* ordered Hf0.5Zr0.5O2 [Pc], tantalum–yttrium complex (TaHf–YHf), polar orthorhombic phase, Hf and Zr in alternate (001) planes, charge +1, spin 1/2, about C1 symmetry, nucleus: Y with 7 O at 2.15 to 2.42 Å, part of the defect, 4.64 Å from the atom with the most spin: PBEsol on HSE06 geometries (remark: a lower, rearranged state exists) ∫(ρ↑ − ρ↓) dV over the atom's Voronoi cell 0.004 electrons
* C-substituted GaP (F-43m, Ga-site dopant fraction 6.25%, dopant concentration 1.5×10²¹ cm⁻³), periodic array of neutral dopants, at the undoped r2SCAN lattice: r2SCAN meta-GGA (remark: not checked against measurements) average linear lattice strain if the cell were allowed to relax -1.076 %, doping-induced linear strain coefficient β (ε = βN) -6.98 Å^3, calculated lattice-strain contribution to the doping-induced band gap change -0.054 eV
* gaseous InBr3(SMe2), name: tribromo(dimethyl sulfide)indium: binary-encounter-Bethe (BEB) theory on G0W0 levels//ωB97X-D3(BJ) (remark: not checked against measurements) electron-impact total ionization cross section (TICS) at 12 eV 1.73 Å², electron-impact total ionization cross section (TICS) at 15 eV 5.76 Å², electron-impact total ionization cross section (TICS) at 20 eV 12.1 Å², electron-impact total ionization cross section (TICS) at 30 eV 20.1 Å², electron-impact total ionization cross section (TICS) at 50 eV 26.0 Å², electron-impact total ionization cross section (TICS) at 70 eV 26.6 Å²
* rutile (TiO2), tantalum substituting for titanium (TaTi), charge 0, spin 1/2, about C2v symmetry, nucleus: O with 3 Ti at 1.86 to 2.03 Å, 2.03 Å from the atom with the most spin, mean of 2 alike, the higher in isotropic coupling's size of 2 such: DD-PBE0 on HSE06 geometries (remark: the defect's images may have set the spin's place; the sign means little, as η is near 1) oxygen-17 quadrupole coupling constant (QCC) 1.14 MHz